When the (110) facet of B2 CoFe (space group Pm-3m) (5.9 Å film) is calculated with PBEsol, the electron work function is 5.03 eV. When the (100) facet of B27 TiSi (13.1 Å film) is calculated with PBE, the electron work function is 2.95 eV. We ran LDA on the (001) facet of CoB (space group Pnma) (3.9 Å film) and found that its electron work function is 5.54 eV. When the (11-20) facet of NiCu2Al4 (space group R3m) (6.9 Å film) is calculated with PBE, the electron work function is 4.18 eV.